orthorhombic La3N2Cl3 (No. 65); r2SCAN+rVV10; formation energy from the elements: -2.34 eV per atom